Calculated properties

We ran r2SCAN meta-GGA on ZnP2N4 (space group I-42d) and found that its net magnetization is 0.00 μB per atom.

When Au2 Cu3 Pd1 (space group P4/nmm, #129) is calculated with r2SCAN meta-GGA, the rigidity modulus is 49 GPa and the modulus of elasticity in tension is 133 GPa.

We ran r2SCAN meta-GGA on Cu3 Fe2 O12 Te2 (space group P1, #1) and found that its E<sub>f</sub> is -1.05 eV atom⁻¹.

We ran r²SCAN+rVV10 on LiNbO3-type LiReO<sub>3</sub> and found that its cell volume per atom is 9.9 Å³ per atom.

When As1 Ca2 H1 (space group P-3m1, #164) is calculated with DFT (PBE), the net magnetization is 0.00 μB per atom.

We ran r2SCAN meta-GGA on Mn2RuOs (space group Fm-3m) and found that its net magnetization is 1.54 μB per atom.

We ran r2SCAN meta-GGA on Co4 Fe1 Mn1 Ti2 (space group R-3m, #166) and found that its max. atomic moment is 3.44 Bohr magnetons, its magnetization is 1.27 T, its spin polarization ratio at the Fermi energy (absolute value) is 74 % and its energy change from FM to the most stable non-FM ordering is 180 meV per magnetic atom.

When Cr1 N4 Si1 V1 (space group Imma, #74) is calculated with r2SCAN meta-GGA, the ρ<sub>calc</sub> is 4.81 g/cm^3, the formation energy with respect to competing phases is 144 meV atom⁻¹, the energy of cohesion is 5.49 eV atom⁻¹ and the total DOS at the Fermi energy is 0.29 per eV per atom.

We ran AFQMC on cohesion (with the RPA's size correction) on Cs1 O4 Pb1 Tl1 (space group P2/m, #10) and found that its AFQMC cohesive energy is 3.63 eV atom⁻¹ and its ratio of the correlation contribution to the total cohesive energy is 63 %.

We ran r²SCAN+U on As2 Co3 O6 (space group I-43m, #217) and found that its E<sub>f</sub> is -1.30 eV atom⁻¹.

We ran DFT (PBE) on Ce1 Cs1 Cu1 S3 (space group Cmcm, #63) and found that its E<sub>f</sub> is -1.43 eV atom⁻¹.

When antifluorite Ca<sub>2</sub>Ge (temperature: 900, doping: 20) is calculated with a constant relaxation time in r²SCAN with spin-orbit coupling, the Seebeck coefficient at 900 K and an electron concentration of 10²⁰ cm⁻³ in the constant relaxation time approximation is -255 μV/K and the thermopower at 900 K for hole doping of 10²⁰ cm⁻³ within the constant scattering time approximation is 509 μV/K.